With r²SCAN+rVV10, we obtain for polar orthorhombic (Pca21) ZrO₂ with Lu on 6.25% of the cation sites and compensating vacancies on 1.56% of the O sites (on a (001) polar-phase template at -2% epitaxial strain, in its own energetically favored orientation, one Zr₃₀Lu₂O₆₃ quasirandom configuration) an ECN of Lu of 6.3, a mean bond length around Lu of 2.217 Å, an ECN of Zr of 6.6, a mean bond length around Zr of 2.141 Å, an ECN of O of 3.4 and a mean bond length around O of 2.143 Å.